copper interstitial in amorphous Ta40W35Si25, optimized from starting points in the largest free-volume pockets, avg. over sites | PBEsol on r2SCAN geometries (remark: the same calculation in r2SCAN missed its lab check; a learned potential made the glass; other atoms move most in some hops; the glass settled further at some sites; single hops understate the barrier to diffusion) | minimum single-hop barrier: 1.23 eV | saddle-point solution energy of the lowest-barrier hop vs. bulk Cu: 1.56 eV